Crystal, Symmetry, Case, Functional, Remark, Highest-frequency Γ mode without LO–TO splitting [cm⁻¹]
La2InFeO6, R-3, on the lattice of La2GaFeO6, SevenNet-l3i5 (machine-learned potential), without LO-TO splitting, 819